When Cl adatom on a bare W(110) slab (coverage 0.88 per nm²) is calculated with RPBE, the shortest Cl(adsorbate)-W(surface) bond length is 2.51 angstrom. We ran vdW-DF2 on AlMe2Cl adsorbed on bare WC(0001), ending in W (coverage 1.14 per nm², intact) (remark: at best metastable, as a reacted form is lower in r2SCAN+rVV10) and found that its shortest Cl(adsorbate)-W(surface) bond length is 2.67 angstrom. When atomic Cl adsorbed on bare tetragonal W2N(001), of the β-Mo2N type (coverage 0.68 per nm²) is calculated with rev-vdW-DF2 (remark: the surface is metastable, as it has a lower form), the shortest Cl(adsorbate)-W(surface) bond length is 2.54 angstrom.